DFT results

- NbPt₈Al₂ (C2/m): DFT (r2SCAN) interband part of Im ε(ω) at a photon energy of 3 eV 21, interband part of Im ε(ω) at a photon energy of 5 eV 7.2
- ZrTa₆Sn₆ (P6/mmm): DFT (r2SCAN) interband part of Im ε(ω) at a photon energy of 0.5 eV 41, interband part of Im ε(ω) at a photon energy of 0.75 eV 46, interband part of Im ε(ω) at a photon energy of 1 eV 37, interband part of Im ε(ω) at a photon energy of 1.25 eV 27, interband part of Im ε(ω) at a photon energy of 1.5 eV 28, interband part of Im ε(ω) at a photon energy of 2 eV 21
- Y5Ru4Sn (P4/mmm): DFT (r2SCAN) interband part of Im ε(ω) at a photon energy of 3 eV 13, interband part of Im ε(ω) at a photon energy of 5 eV 8.0
- Ba₂Ge₂Bi (P4/mbm): r2SCAN+rVV10 interband part of Im ε(ω) at a photon energy of 0.5 eV 29, interband part of Im ε(ω) at a photon energy of 0.75 eV 19, interband part of Im ε(ω) at a photon energy of 1 eV 23, interband part of Im ε(ω) at a photon energy of 1.25 eV 28, interband part of Im ε(ω) at a photon energy of 1.5 eV 26, interband part of Im ε(ω) at a photon energy of 2 eV 18